RPBE//rev-vdW-DF2 predicts that adsorbed cyclic C(CH2CH3)(SiCl2)CHCHCHCH on the CoSi2(110) surface exposing both Co and Si (remark: the same calculation in rev-vdW-DF2 missed its lab check) has a formation energy (against CH4(g), SiH4(g), HCl(g) and H2(g)) of 6.79 eV.

r²SCAN+rVV10 with HSE06 band edges predicts that an interstitial N atom in GaAlSb2 (P-4m2) (ordered alloy, at the chemical-potential limit that minimizes the defect formation energy, μ_N = -2.87 eV referenced to the element) (remark: a lower state may be missing; not checked against measurements) has a formation energy with Fermi level at valence band top (charge +1) of 4.01 eV, a formation energy with Fermi level at valence band top (charge 0) of 4.09 eV, a formation energy with Fermi level at valence band top (charge -1) of 4.72 eV, a formation energy with Fermi level at valence band top (charge -3) of 7.76 eV and a formation energy with Fermi level in mid gap of 4.09 eV.

r²SCAN with semicore states predicts that an In atom (bonded to 6 O at 2.10 to 2.30 Å) (the lower in coupling of 2 such) in amorphous In-Zn oxide (In:Zn = 2:1) (defect-free, quenched sample 3) (remark: such values missed their lab check, which had only other elements; a learned potential made the glass) has a quadrupole coupling C_Q of ¹¹⁵In of 162 MHz.

PBE0-D3(BJ) on r²SCAN+rVV10 geometries predicts that the reaction Ge-Ge + H2S → Ge-SH + H-Ge of one molecule with one Ge-Ge bond in GeSe (amorphous) (at one 2.6 Å bond selected for low transition-state energy, attacked Ge coordinated by 2 Se and 1 Ge, leaving Ge by 2 Se and 2 Ge, its other bonds at 103°, 110° and 127° to the breaking bond) (remark: the same calculation in r2SCAN+rVV10 missed its lab check on reaction energies; a learned potential made the glass; other bonds change too; includes a lasting rearrangement of the glass) has a reaction energy (from the free gas and the empty glass, negative if favourable) of 0.29 eV.